Within DFT-PBEsol, KNa2SbS2Se2 (Fmm2) is found to have a mean electron mass of 0.78 electron masses.

K2LiSb (#216) was studied in DFT-HSE06, where its mean electron mass equals 0.15 electron masses.

In4Al2AsP5 (P3m1) was studied in SCAN, where its mean electron mass equals 0.11 electron masses.

Within DFT (LDA), ordered Li3Sb0.5As0.5 (#123) (SL with (m, n) = (1, 1)) is found to have a mean electron mass of 0.34 electron masses.